Computed values

When NaLaCl4 (C2/c) is calculated with r2SCAN+rVV10, the magnitude of e²qQ/h at the La site is 24.1 MHz and the maximum lanthanum nuclear quadrupole resonance (NQR) frequency is 5.15 MHz.

We ran r²SCAN on LaPtCrO6 (P-31c) and found that its magnitude of e²qQ/h at the Cr site is 21.2 MHz, its maximum chromium nuclear quadrupole resonance (NQR) frequency is 10.6 MHz, its principal EFG component Vzz at the O site is 7.95 ×10²¹ V/m², its EFG asymmetry (O) is 0.68, its magnitude of e²qQ/h at the O site is 4.92 MHz and its maximum oxygen nuclear quadrupole resonance (NQR) frequency is 1.37 MHz.

We ran r2SCAN+rVV10 on C16H17NO4SZn (P21) and found that its magnitude of e²qQ/h at the Zn site is 15.9 MHz, its maximum zinc nuclear quadrupole resonance (NQR) frequency is 4.35 MHz, its principal EFG component Vzz at the S site is -21.2 ×10²¹ V/m², its EFG asymmetry (S) is 0.46, its magnitude of e²qQ/h at the S site is 35.6 MHz and its maximum sulfur nuclear quadrupole resonance (NQR) frequency is 18.4 MHz.

We ran r2SCAN+rVV10 on NaLiCdTe2 (P3m1) and found that its magnitude of e²qQ/h at the Li site is 0.078 MHz, its maximum lithium nuclear quadrupole resonance (NQR) frequency is 0.039 MHz, its principal EFG component Vzz at the Cd site is -4.22 ×10²¹ V/m² and its EFG asymmetry (Cd) is 0.00.